Calculated properties

Br⁺ elimination from GeBrI2⁺ in vacuum to yield GeI2; ωB97M-V//ωB97X-D3(BJ) (remark: not checked against measurements); dissociation energy at 0 K: 5.49 eV
gas-phase dissociation MoCl3(PMe3)2⁻ → MoCl2(PMe3)2 + Cl⁻; ωB97M-V//ωB97X-D3(BJ) (remark: not checked against measurements; a ground state's spin is unsure); dissociation energy at 0 K: 1.77 eV